Q: What does r2SCAN give for Ru₅CuSi₄ (space group No. 123)?
A: The formation energy is -0.48 eV/atom.

Task: estimate the r2SCAN result for LaCoSi (space group No. 14).
Answer: formation energy -0.60 eV/atom

Task: estimate the r2SCAN result for CsTiON (space group No. 29).
Answer: formation energy -2.00 eV/atom

Task: estimate the r2SCAN result for ScMnZn₄ (space group No. 216).
Answer: formation energy -0.25 eV/atom

Q: What does r2SCAN+rVV10 give for Rb2Y2Te3Se (space group P3m1)?
A: The formation energy is -1.74 eV/atom.

Task: estimate the r2SCAN+rVV10 result for K₃CeY₂S₆ (space group No. 12).
Answer: formation energy -2.18 eV/atom

Q: What does r2SCAN give for CsRb2LaF6 (space group C2/m)?
A: The formation energy is -3.49 eV/atom.

Task: estimate the r2SCAN result for AgPu₂O₈ (space group No. 12).
Answer: formation energy -1.82 eV/atom

Task: estimate the r2SCAN result for K₂PtRh₂O₆ (space group No. 12).
Answer: formation energy -1.18 eV/atom

Q: What does r2SCAN give for Zr₅InSb₃ (space group No. 193)?
A: The formation energy is -0.75 eV/atom.

Q: What does r2SCAN give for Pd₂PtZn₆ (space group No. 15)?
A: The formation energy is -0.47 eV/atom.

Q: What does r2SCAN+U give for Ag₄Ni₃Sb₂O₁₀ (space group No. 12)?
A: The formation energy is -1.13 eV/atom.

Q: What does r2SCAN+rVV10 give for Sr₃AgN (space group No. 221)?
A: The formation energy is -0.46 eV/atom.

Task: estimate the r2SCAN+rVV10 result for C₁₄H₂₆Cl₄Hg₂N₂O₄P₂S₂ (space group No. 2).
Answer: formation energy -0.40 eV/atom

Task: estimate the r2SCAN result for Sr4AgAu2 (space group Cm).
Answer: formation energy -0.55 eV/atom

Q: What does r2SCAN give for RbLaBe₂F₈ (space group No. 148)?
A: The formation energy is -3.72 eV/atom.

Q: What does r2SCAN give for Ni₂₁InB₂₀ (space group No. 221)?
A: The formation energy is -0.24 eV/atom.

Q: What does r2SCAN+rVV10 give for La₆Mg₂ON (space group No. 225)?
A: The formation energy is -1.04 eV/atom.

Q: What does r2SCAN+U give for Ag2BiCuF8 (space group P-1)?
A: The formation energy is -1.83 eV/atom.

Q: What does r2SCAN give for Np2Se5 (space group P42/nmc)?
A: The formation energy is -1.44 eV/atom.

Task: estimate the r2SCAN result for SrNiGaGe₂ (space group No. 119).
Answer: formation energy -0.42 eV/atom

Task: estimate the r2SCAN result for Li₃PuS₄ (space group No. 13).
Answer: formation energy -1.46 eV/atom

Task: estimate the r2SCAN+rVV10 result for RbKNaAs (space group P-3m1).
Answer: formation energy -0.50 eV/atom

Task: estimate the r2SCAN+rVV10 result for Cs₂RbNbTe₄ (space group No. 121).
Answer: formation energy -0.98 eV/atom